compound  space group  functional  result
CsPaSe2Cl  P21/m  r²SCAN+rVV10  energy above hull (E_hull) 45 meV per atom; E_coh per atom 4.74 eV per atom; crystallographic density D_x 5.14 g/cm3; ΔH_f (incl. SOC) -1.872 eV per atom
La6Bi2SbTe3  C2/m  r²SCAN+rVV10  size of the Sb NMR quadrupolar coupling C_Q 20.8 MHz; maximum antimony nuclear quadrupole resonance (NQR) frequency 6.14 MHz